Calculated properties

[AM05] hexagonal Mo2Sn2C in P63/mmc: average DOS within approximately ±0.2 eV of the Fermi level = 0.506 states/eV per atom
[DFT (PBEsol)] tetragonal Ti3VRh4 in I4/mmm: enthalpy of formation = -0.63 eV/atom
[DFT (PBEsol)] monoclinic Sr2LuBiO6 in C2/m (remark: without LO-TO splitting): maximum zone-center phonon frequency (no LO-TO splitting) = 660 cm⁻¹
[DFT (PBEsol)] tetragonal Ge3SeTe2 in I4/mmm: V/N = 24.4 A^3/atom
[r2SCAN+D3(BJ)] trigonal NbW3Se7Te in P3m1, -3% axial strain in the [1-100] direction: lattice parameter along the a axis = 3.287 Å, c lattice constant = 26.55 Å, theoretical density = 8.691 g/cm^3, average nearest-neighbour interatomic distance = 2.543 Å, minimum first-shell distance around Nb = 2.544 Å, maximum distance from Nb to its first-shell neighbors = 2.797 Å
[HSE06 hybrid DFT] MnNi3Te2Se2 in Cmm2: average DOS within approximately ±0.2 eV of the Fermi level = 0.324 states/eV per atom
[r2SCAN meta-GGA] tetragonal Y2Sb in P4/nmm: enthalpy of formation = -0.99 eV/atom
[HSE06 hybrid DFT] Cu3TaS3Te in R3m, +2% uniaxial strain along [1-100], other dimensions held (remark: doubtful: two programs disagree under PBEsol): maximum distance from Te to its first-shell neighbors = 2.669 Å